compound, symmetry, system, theory, remark, result
monoclinic HfO₂, -, "substitutional Ir on the Hf site (IrHf), total magnetic moment 0 μB for q = -5 and 1 μB for q = -6, metastable configuration at q = -5", HSE06, the same atoms are lower as another defect; an unsure charge correction; such energies were too low in their lab check, vertical optical transition energy for electron ionization at q = -6 1.49 eV
alpha-quartz SiO2, P3221, "F on O's site, net spin 0 μB at charge +1 and 1 μB at charge 0", HISS, one charge is never the lowest (negative U); such values missed their lab check, vertical optical transition energy for electron ionization at q = 0 6.11 eV; vertical photoluminescence energy for hole capture at charge 0 2.86 eV
monoclinic O₂Zr, -, "substitutional Rh on the Zr site (RhZr), total magnetic moment 1 μB for q = -4 and 0 μB for q = -5, metastable configuration at q = -5", DD-r2SCAN, one charge is never the lowest (negative U); it has rearranged away from the named sites; a lower electronic state was found; such values missed their lab check, vertical optical transition energy for electron ionization at q = -5 1.85 eV
β-Ga₂O₃, -, "substitutional C on the O site (CO), O site with 4 Ga ligands, mean bond length 2.01 Å, net spin moment 1 μB when the charge is -1 and 0 μB when it is -2, metastable geometry at charge -1", HSE06, such energies were too low in their lab check, vertical optical transition energy for electron ionization at q = -2 1.97 eV
diamond cubic Si, -, "H–Sn defect pair (Hᵢ–Sn(Si)), total magnetic moment 0 μB for q = +1 and 1 μB for q = 0, metastable configuration at q = 0", HISS, one charge is never the lowest (negative U); such values missed their lab check, vertical optical transition energy for electron ionization at q = 0 0.20 eV; vertical photoluminescence energy for hole capture at charge 0 1.22 eV; vertical photoionisation energy for hole release from charge state +1 1.38 eV
zincblende BN, -, "substitutional O on the N site (ON), spin state with total moment 0 μB for defect charge +1 and 1 μB for defect charge 0", DD-r2SCAN, one charge is never the lowest (negative U); such values missed their lab check, vertical optical transition energy for electron ionization at q = 0 1.94 eV; vertical photoluminescence energy for hole capture at charge 0 4.75 eV
alpha-Al₂O₃, -, "substitutional Os on the Al site (OsAl), spin state with total moment 1 μB for defect charge -2 and 0 μB for defect charge -3", DD-r2SCAN, one charge is never the lowest (negative U); a lower electronic state was found; such values missed their lab check, vertical optical transition energy for electron ionization at q = -3 4.74 eV; vertical photoluminescence energy for hole capture at charge -3 5.41 eV
β-N₄Si₃, -, "Ti interstitial (Tiᵢ), total magnetic moment 2 μB for q = 0 and 1 μB for q = -1, metastable configuration at q = -1", r²SCAN, one charge is never the lowest (negative U); such energies were too low in their lab check, vertical optical transition energy for electron ionization at q = -1 0.91 eV; vertical photoluminescence energy for hole capture at charge -1 4.08 eV